[hybrid DFT (HSE06)] an O vacancy with added 2 H near the interface of Al2SiO5 on GaN(0001), 0.8 Å into the amorphous Al2SiO5 from interface 1, the Ga face, (0001), of GaN against Al2SiO5 (remark: one site in one model; a lower structure may be missing; not checked against measurements): energy released on binding 2 free H atoms at constant charge +2 = 5.92 eV, dissociation energy into 2 free H atoms, Fermi level at midgap of GaN = 5.92 eV